Simulation summary

r2SCAN+rVV10 predicts that F₂ on the 2×1 reconstructed Ge(100) surface terminated by one Cl per dimer atom (non-dissociative adsorption, θ = 0.78 nm⁻²) (remark: at best metastable, as a reacted form is lower in r2SCAN+rVV10) has a shortest adsorbate-surface F(ads)···Cl(surf) contact (non-bonded) of 2.72 angstrom and a largest change in F-F bond length on adsorption of 0.020 angstrom. r2SCAN+rVV10 predicts that the F₂ adsorption complex on Si₀.₅Ge₀.₅(100)-(2x1) at an chlorine coverage of one atom per dimer atom (non-dissociative adsorption, θ = 0.82 nm⁻²) (remark: one random arrangement of the alloy; at best metastable, as a reacted form is lower in r2SCAN+rVV10) has a shortest adsorbate-surface F(ads)···Cl(surf) contact (non-bonded) of 2.67 angstrom and a largest change in F-F bond length on adsorption of 0.026 angstrom.